Computed values

Crystal, System, Method, Remark, Result
"O-site vacancy in amorphous quaternary In–Ga–Zn–O, In:Ga:Zn = 3:2:1", 174-atom sample no. 6, HSE06 + transition-state theory with r²SCAN prefactors, a learned potential made the glass; not checked against measurements; corrected for the glass's own relaxation, "Ea from an Arrhenius fit of the defect diffusivity over 100–400 °C, charge state +2 1.77 eV; log₁₀(D₀ / cm² s⁻¹) for charge state +2, 100–400 °C 1.2"
"H_i defect in amorphous In-Sn-Zn oxide, cation ratio In:Sn:Zn = 1:1:1", 150-atom sample no. 4, HSE06 (relaxed in HSE06) + transition-state theory with r²SCAN prefactors, "a learned potential made the glass; the activation energy is too high, to judge by measurements on In-Ga-Zn oxides", "Ea from an Arrhenius fit of the defect diffusivity over 100–400 °C, charge state +1 1.31 eV; log₁₀(D₀ / cm² s⁻¹) for charge state +1, 100–400 °C -1.1"
H interstitial in amorphous In-Si-O (In:Si = 5:1), 155-atom sample no. 3, HISS + transition-state theory with r²SCAN prefactors, "a learned potential made the glass; the activation energy is too high, to judge by measurements on In-Ga-Zn oxides", "Ea from an Arrhenius fit of the defect diffusivity over 100–400 °C, charge state +1 1.50 eV; log₁₀(D₀ / cm² s⁻¹) for charge state +1, 100–400 °C -1.4"
an O vacancy in amorphous In-Ga-Zn oxide (In:Ga:Zn = 3:1:1), 168-atom sample no. 7, HSE06 (relaxed in HSE06) + transition-state theory with r²SCAN prefactors, a learned potential made the glass; not checked against measurements; the highest saddle's energy is only estimated; corrected for the glass's own relaxation, "Ea from an Arrhenius fit of the defect diffusivity over 100–400 °C, charge state +2 1.15 eV; log₁₀(D₀ / cm² s⁻¹) for charge state +2, 100–400 °C -0.5"
H interstitial in amorphous Ga2O3, 180-atom sample no. 8, HISS + transition-state theory with r²SCAN prefactors, "a learned potential made the glass; the activation energy is too high, to judge by measurements", "Ea from an Arrhenius fit of the defect diffusivity over 100–400 °C, charge state +1 1.08 eV; log₁₀(D₀ / cm² s⁻¹) for charge state +1, 100–400 °C -2.9"
H interstitial in amorphous In-Ti-O (In:Ti = 5:1), 155-atom sample no. 5, HSE06 (relaxed in HSE06) + transition-state theory with r²SCAN prefactors, "a learned potential made the glass; the activation energy is too high, to judge by measurements on In-Ga-Zn oxides", "Ea from an Arrhenius fit of the defect diffusivity over 100–400 °C, charge state +1 1.29 eV; log₁₀(D₀ / cm² s⁻¹) for charge state +1, 100–400 °C -0.7"